Simulation summary

1. tetragonal GaCoCu₂ (P4/mmm): r²SCAN principal component of the electric field gradient at the copper site -3.94 ×10²¹ V/m², copper electric field gradient (EFG) asymmetry parameter 0.66, size of the Cu NMR quadrupolar coupling CQ 20.9 MHz, maximum copper nuclear quadrupole resonance (NQR) frequency 11.2 MHz, principal component of the electric field gradient at the cobalt site -3.02 ×10²¹ V/m², cobalt electric field gradient (EFG) asymmetry parameter 0.00